compound & space group & case & theory & remark & result \\
\hline
MnFe7(010) & Cmmm & t_film = 3.9 Å & r2SCAN & doubtful & E_vac − EF 4.73 eV \\
SrNbNO2(100) & I4cm & t_film = 8.3 Å & HSE06 & - & electron affinity 2.48 eV \\
MgLaPt & P4/nmm & - & SCAN & - & electronic DOS in a window of about ±0.4 eV centered on the Fermi energy 0.644 states/eV per atom \\
NiNbO4(100) & C2/m & t_film = 11.4 Å & r2SCAN+rVV10 & - & electronic DOS in a window of about ±0.2 eV centered on the Fermi energy 0.165 states/eV per atom; spin polarisation in the vicinity of the Fermi level 74.23 %; largest local magnetic moment (spin contribution) 1.359 μB \\
Ba2Ag4SnGe3 & Amm2 & - & r2SCAN & - & volume 24.0 Å³ per atom \\
V3Mo2Rh & P4/mmm & (110) surface, 4.3 Å film & SG4 & - & E_vac − EF 4.48 eV \\
Cr3Ga4 & C2/m & V substituting for Cr (next to 5 Cr and 7 Ga), 1 in 18 & PBEsol & - & electronic DOS in a window of about ±0.4 eV centered on the Fermi energy 0.689 states/eV per atom \\
CaPdIn2(001) & Cmcm & t_film = 7.7 Å & HSE06 & - & theoretical VBM–CBM gap 0.00 eV \\
MgMnRhPt & - & (110) film, ca. 9 Å thick, outermost magnesium exchanged for cadmium & HISS & - & E_vac − EF 4.39 eV \\
SrCuF4 & I4/mcm & Li at the Cu position (Li_{Cu}), 1 out of 4 & r2SCAN & - & a 5.657 Å; c lattice constant 10.55 Å; mean distance between the dopant and its 4 nearest neighbours 1.988 Å; relative variation of the volume per atom -0.494 % \\
Au4C6Se5S & P1 & - & PBEsol & - & D_calc 7.094 g/cm^3; average nearest-neighbour interatomic distance 1.843 Å; a 4.455 Å; cell parameter along the b axis 8.568 Å; c lattice constant 9.134 Å; mean nearest-neighbour distance of S 1.781 Å \\
La3Sb2S & P-3m1 & (10-10) surface, 11.5 Å film & PET-OMat-S (machine-learned potential) & - & specific surface energy 1.06 J/m2 \\
Sr2AgZn & P4/mmm & - & HSE12 & - & theoretical VBM–CBM gap 0.00 eV \\
SrMg6La5 & Immm & - & PBEsol & - & formation energy per atom -0.07 eV/atom \\
B19 TiAu(100) & Pmma & t_film = 18.4 Å & HSE12s & doubtful: the cells may be in different spin or electronic states, so their differences needn't come from the stated change & electronic DOS in a window of about ±0.2 eV centered on the Fermi energy 0.536 states/eV per atom; spin polarisation in the vicinity of the Fermi level 4.18 %; largest local magnetic moment (spin contribution) 1.663 μB \\
Co8InGaAl6 & Fmmm & - & PET-OMat-S (machine-learned potential) & - & formation energy per atom -0.43 eV/atom \\
Nb2TiC3(010) & C2/m & t_film = 14.0 Å & HSE06 & - & theoretical VBM–CBM gap 0.00 eV \\
SbAlTe3(010) & P2_1/m & t_film = 4.0 Å & HSE06 & doubtful: it includes the strain energy of another functional's geometry & specific surface energy 0.09 J/m2 \\
Na5HCl4 & R-3m & - & PET-OMat-S+D3(BJ) (machine-learned potential) & - & lowest optical phonon frequency at Γ (imaginary shown as negative) 55.46 cm-1 \\
elpasolite-type K2LiFeF6 & Fm-3m & - & HSE06 & - & theoretical max. energy gap near EF 5.118 eV; theoretical highest occupied to lowest unoccupied eigenvalue gap 5.118 eV; largest local magnetic moment (spin contribution) 4.257 μB \\
YScSe2 & R-3m & Te at the Se position (Te_{Se}), 1 out of 14 & LDA & doubtful: it includes the strain energy of another functional's geometry & substitution energy 1.15 eV \\
BaAg4Sb2 & P42/mnm & (100) surface, 4.2 Å film & PBEsol & - & electronic DOS in a window of about ±0.2 eV centered on the Fermi energy 0.264 states/eV per atom \\
Fe2Co2Ni(11-20) & R3m & t_film = 7.4 Å & r2SCAN & - & magnetic moment per atom 2.08 μB per atom \\
Rh3Co3Ru2 & P2/m & - & BEEF-vdW & doubtful: it includes the strain energy of another functional's geometry & formation energy per atom 0.14 eV/atom \\
NaCl-type USb(001) & - & t_film = 9.1 Å & PBEsol & - & specific surface energy 0.88 J/m2 \\
La2Au4Ga3Si & C222 & Cd substituting for Au (site 1 of 3), 1 in 12 & HISS & - & electronic DOS in a window of about ±0.4 eV centered on the Fermi energy 0.363 states/eV per atom \\
TiVInC & P-3m1 & Zn at the In position (Zn_{In}), 1 out of 8 & LDA & - & electronic DOS in a window of about ±0.4 eV centered on the Fermi energy 0.524 states/eV per atom \\
LaRhNiSnAs & P4/nmm & - & r2SCAN & - & volume 19.3 Å³ per atom \\
B8As3P5 & Cm & - & r2SCAN+D4 & doubtful: it includes the strain energy of another functional's geometry & mixing energy relative to BP and BAs in the P63mc structure 9.643 meV/atom \\
Ru2CoNi2Al3(11-20) & R3m & t_film = 8.2 Å & r2SCAN+rVV10 & - & magnetic moment per atom 0.44 μB per atom \\
Ti3CuZn2(110) & P4/mmm & t_film = 7.8 Å & PBEsol & - & electronic DOS in a window of about ±0.2 eV centered on the Fermi energy 1.302 states/eV per atom \\
Mg2Ag2In & - & (100) film, ≈8-Å-thick layer, indices in the ordered crystal's lattice basis & HISS & - & theoretical VBM–CBM gap 0.00 eV \\